We ran r²SCAN+D4 on tetragonal Tl-2212 (Tl₂Ba₂CaCu₂O₈) in I4/mmm, No. 139 and found that its lattice constant a is 3.835 Å and its lattice constant c is 29.871 Å. As measured, it has a = 3.855 Å (Tl-2212, single crystal, self-flux grown, nominal oxygen content). We ran r2SCAN on orthorhombic Cs₂AgVS₄ in Fddd, No. 70 and found that its energy of formation is -1.2 eV/atom. When fluorite-type strontium chloride in Fm-3m, No. 225 is calculated with HSEsol, the lattice constant a is 6.912 Å. Measurements on it find a = 6.98 Å (C1 (fluorite or antifluorite type)). When CsBi4Te6 in C2/m is calculated with PBE+D3, the energy of formation is -0.4 eV/atom.